Calculated properties

Task: estimate the HSE06 hybrid DFT result for Al₄S₄TeSe (Imm2).
Answer: mixing energy relative to Al₂S₂Se and Al₂S₂Te in the I41md structure 1.526 meV per atom